Simulation summary

| compound | symmetry | functional | result |
|---|---|---|---|
| monoclinic CsClF4 | C2/m | HSE06 | formation enthalpy -1.4 eV per atom |
| SbB3O6 | C2 | r2SCAN | formation enthalpy -2.3 eV per atom |
| Cs2CaCl4 | I4/mmm | r2SCAN+rVV10 | net magnetization 0.0 μ_B/atom |
| trigonal Sn4Sb5Te3 | P-3m1 | r2SCAN+rVV10 | volume per atom 30 Å³ per atom |